Sr3SbBr3 [Pm-3m]
functional: r2SCAN+rVV10 shifted to the HSE06 gap
direct absorption coefficient at 589 nm: 0.00 per μm
ideal solar conversion efficiency of a 0.5 micron thick PV cell without phonon-assisted absorption: 17.4 %

GaNiTa [F-43m]
functional: r2SCAN shifted to the HSE06 gap
direct absorption coefficient at 589 nm: 57 per μm
ideal solar conversion efficiency of a 0.5 micron thick PV cell without phonon-assisted absorption: 12.6 %

Cr4FeCdS8 [F-43m]
functional: r2SCAN shifted to the HSE06 gap
direct absorption coefficient at 589 nm: 3.6 per μm
ideal solar conversion efficiency of a 0.5 micron thick PV cell without phonon-assisted absorption: 18.1 %

AgBa2As [Fm-3m]
functional: r2SCAN+rVV10 shifted to the HSE06 gap
direct absorption coefficient at 589 nm: 29 per μm
ideal solar conversion efficiency of a 0.5 micron thick PV cell without phonon-assisted absorption: 11.0 %

IrHfLiSi [F-43m]
functional: r2SCAN shifted to the HSE06 gap
direct absorption coefficient at 589 nm: 0.00 per μm
ideal solar conversion efficiency of a 0.5 micron thick PV cell without phonon-assisted absorption: 3.2 %

A-site-ordered perovskite Fe4Cu3NdO12
functional: r2SCAN+U shifted to the HSE06 gap
direct absorption coefficient at 589 nm: 0.00 per μm
ideal solar conversion efficiency of a 0.5 micron thick PV cell without phonon-assisted absorption: 20.3 %

URbS3 [Pm-3m]
functional: r2SCAN+rVV10 shifted to the HSE06 gap
direct absorption coefficient at 589 nm: 28 per μm
ideal solar conversion efficiency of a 0.5 micron thick PV cell without phonon-assisted absorption: 30.7 %

antifluorite Na2Po
functional: r2SCAN shifted to the HSE06 gap + SOC
direct absorption coefficient at 589 nm: 5.6 per μm
ideal solar conversion efficiency of a 0.5 micron thick PV cell without phonon-assisted absorption: 31.6 %